Computed values

O8 Re2 Yb1 (space group P3̄m1)
functional: r²SCAN+rVV10 shifted to the HSE06 gap
refractive index at 589 nm (E ⊥ c): 0.24
refractive index nc at 589 nm: 1.49

Tl2SrNpS4 (space group P2/m)
functional: r²SCAN+rVV10
S 3p electron count per atom (filled states): 4.7
mean energy of the filled sulfur 3p states measured from the valence band edge: -2.30 eV

Ba3 Ge2 P4 (space group C2/c)
functional: r²SCAN+rVV10
energy above the convex hull: 94 meV per atom
cohesive energy of the solid: 4.07 eV atom⁻¹
ρ: 4.41 g/cm^3

Mn1 Ti4 (space group I4/m)
functional: r2SCAN meta-GGA
main component Vzz of the EFG tensor at Ti: 1.22 ×10²¹ V/m²
EFG asymmetry parameter η at the Ti site: 0.49
absolute value of the nuclear quadrupole coupling constant of titanium: 7.30 MHz
highest ν_NQR(Ti): 1.53 MHz
main component Vzz of the EFG tensor at Mn: -0.91 ×10²¹ V/m²
EFG asymmetry parameter η at the Mn site: 0.00